Computed values

With DFT-r2SCAN, we obtain for La₂Pd₄InAl₃ (space group P-4m2) a CIE 1976 lightness of 83, a CIELAB a* of -4, a CIELAB b* of 16 and a C* (CIELAB color) of 16. Calculations on La₃Ta₂O₂N₅ (space group I4/mmm) with DFT-r2SCAN yield an E_form of -2.15 eV per atom.